First-principles data

HSE06+D3(BJ) gives BiInSb2S6 (Cm, no. 8) (at 2 GPa) a lowest zone-center optical phonon frequency (negative if imaginary) of 57.91 cm-1. r²SCAN predicts that ordered GaP0.25As0.25Sb0.5 (P3m1, no. 156) has a lowest zone-center optical phonon frequency (negative if imaginary) of 40.13 cm-1, a lattice thermal conductivity at 300 K, averaged over x, y and z of 19.15 W/m·K, a lattice contribution to the thermal conductivity normal to the c axis at 300 K of 21.66 W/m·K, a c-axis κ_lat at 300 K of 14.14 W/m·K and a lattice thermal conductivity (κxx + κyy + κzz)/3 at 300 K with one isotope per element of 19.58 W/m·K. r²SCAN predicts that BaRuCdH6 (Cm, no. 8) has a lowest zone-center optical phonon frequency (negative if imaginary) of 78.42 cm-1, an orientationally averaged electronic relative permittivity εr,∞ of 5.382 and a long-wavelength refractive index n∞ averaged over polarisation directions of 2.320. SevenNet-l3i5 (machine-learned potential) gives Ti2NbIr (P42/mmc, no. 131) a lowest zone-center optical phonon frequency (negative if imaginary) of 58.23 cm-1. PET-OMat-S (machine-learned potential) gives Y2FeZnC (P4/mmm, no. 123) (+2.4% uniaxial strain along [110]) a lowest zone-center optical phonon frequency (negative if imaginary) of 42.51 cm-1. GGA-PBEsol gives PdSn2 (Fm-3m, no. 225) (-1.5% uniaxial strain along [001]) a lowest zone-center optical phonon frequency (negative if imaginary) of 127.8 cm-1. GGA-PBEsol gives WCoIr (Imm2) a lowest zone-center optical phonon frequency (negative if imaginary) of 121.1 cm-1. PET-MAD-S 1.6 (machine-learned potential) predicts that ordered Sn0.1Ge0.3Si0.6 (Imm2, no. 44) (-3% biaxial strain in the (100) plane) has a lowest zone-center optical phonon frequency (negative if imaginary) of 55.98 cm-1. r²SCAN gives ordered Cd0.75Zn0.25Te (Amm2, no. 38) (-1.5% uniaxial strain along [100]) a lowest zone-center optical phonon frequency (negative if imaginary) of 28.19 cm-1. GGA-PBEsol gives Cs3PS3 (R3m, no. 160) a lowest zone-center optical phonon frequency (negative if imaginary) of 42.48 cm-1. HSE gives hexagonal Mn3Ge (P63/mmc) a lowest zone-center optical phonon frequency (negative if imaginary) of 92.44 cm-1. GFN1-xTB (tight binding) predicts that Ti3NbC4 (R-3m) has a lowest zone-center optical phonon frequency (negative if imaginary) of 123.6 cm-1. MACE-MPA-0 (machine-learned potential) gives YbNi2Si2 (I4/mmm, no. 139) (+1.5% biaxial strain in the (100) plane) a lowest zone-center optical phonon frequency (negative if imaginary) of 122.5 cm-1. MACE-MPA-0 (machine-learned potential) predicts that Fe2Pd4CuPt (Cmmm, no. 65) (at 16 GPa) has a lowest zone-center optical phonon frequency (negative if imaginary) of 56.98 cm-1. r²SCAN predicts that ZnCrF6 (R-3) has a lowest zone-center optical phonon frequency (negative if imaginary) of 125.7 cm-1. r²SCAN gives In3AlAs2Sb2 (Pmm2) (+3% uniaxial strain along [010]) a lowest zone-center optical phonon frequency (negative if imaginary) of 38.69 cm-1. Experiment gives ZnS (phase not stated) an electronic permittivity of 5.13 (square of refractive index) and a refractive index of 2.356 (298 K). Experiment gives ZnS (sphalerite, F-43m) a thermal conductivity of 26.6 W/(m K). Experiment gives ZnS (wurtzite, P63mc) a thermal conductivity of 27 W/(m K) (in the basal plane). r²SCAN predicts that zinc monosulfide (P42/mnm, no. 136) has a lowest zone-center optical phonon frequency (negative if imaginary) of 30.31 cm-1, an orientationally averaged electronic relative permittivity εr,∞ of 5.163, a lattice thermal conductivity at 300 K, averaged over x, y and z of 16.73 W/m·K, a lattice contribution to the thermal conductivity normal to the c axis at 300 K of 14.81 W/m·K, a lattice thermal conductivity (κxx + κyy + κzz)/3 at 300 K with one isotope per element of 17.61 W/m·K and a long-wavelength refractive index n∞ averaged over polarisation directions of 2.272. optB88-vdW predicts that SrMgLa2 (Fm-3m) has a lowest zone-center optical phonon frequency (negative if imaginary) of 90.12 cm-1. r²SCAN predicts that RhPd2Sn (P4/mmm, no. 123) (on the lattice of RhNi2Sn) has a lowest zone-center optical phonon frequency (negative if imaginary) of 165.4 cm-1. GGA-PBEsol gives VTiSiC3 (P3m1) (at 6 GPa) a lowest zone-center optical phonon frequency (negative if imaginary) of 90.39 cm-1. HSE gives Na3InI2Cl4 (P-1, no. 2) a lowest zone-center optical phonon frequency (negative if imaginary) of 32.62 cm-1. BEEF-vdW gives MoPt3Al2 (P4/mmm, no. 123) (on the lattice of MoRh3Al2) a lowest zone-center optical phonon frequency (negative if imaginary) of 71.32 cm-1. r2SCAN+D3(BJ) gives Te2As2S (R-3m, no. 166) (at 4 GPa) a lowest zone-center optical phonon frequency (negative if imaginary) of 55.91 cm-1, a lattice thermal conductivity at 300 K, averaged over x, y and z of 2.572 W/m·K, a lattice contribution to the thermal conductivity normal to the c axis at 300 K of 3.172 W/m·K, a c-axis κ_lat at 300 K of 1.373 W/m·K and a lattice thermal conductivity (κxx + κyy + κzz)/3 at 300 K with one isotope per element of 2.582 W/m·K. PET-MAD-S 1.6 (machine-learned potential) predicts that cubic perovskite calcium metastannate (Pm-3m, no. 221) has a lowest zone-center optical phonon frequency (negative if imaginary) of -129.5 cm-1. HISS predicts that BaZnGe (P63/mmc, no. 194) has a lowest zone-center optical phonon frequency (negative if imaginary) of 66.92 cm-1. r2SCAN+D3(BJ) predicts that BiSb3Se4Te2 (Pm, no. 6) has a lowest zone-center optical phonon frequency (negative if imaginary) of 38.58 cm-1. GGA-PBEsol gives CsCl2 (I4/mmm, no. 139) a lowest zone-center optical phonon frequency (negative if imaginary) of 20.29 cm-1, an orientationally averaged electronic relative permittivity εr,∞ of 3.216, a long-wavelength refractive index n∞ averaged over polarisation directions of 1.793 and a ne − no of 0.680. GGA-PBEsol gives Al6BSb7 (R3m, no. 160) a lowest zone-center optical phonon frequency (negative if imaginary) of 28.35 cm-1. GFN1-xTB (tight binding) gives ordered InAs0.25P0.75 (Cm, no. 8) a lowest zone-center optical phonon frequency (negative if imaginary) of 33.10 cm-1. r²SCAN gives ordered Sc0.5Ga0.5N (R3m, no. 160) a lowest zone-center optical phonon frequency (negative if imaginary) of 77.29 cm-1, an orientationally averaged electronic relative permittivity εr,∞ of 6.071, a long-wavelength refractive index n∞ averaged over polarisation directions of 2.464 and a ne − no of -0.072. r²SCAN predicts that BaTiIrIn (F-43m, no. 216) has a lowest zone-center optical phonon frequency (negative if imaginary) of 72.90 cm-1. GGA-PBEsol gives platinous sulfide (P42/mmc, no. 131) (-1% uniaxial strain along [100]) a lowest zone-center optical phonon frequency (negative if imaginary) of 107.4 cm-1.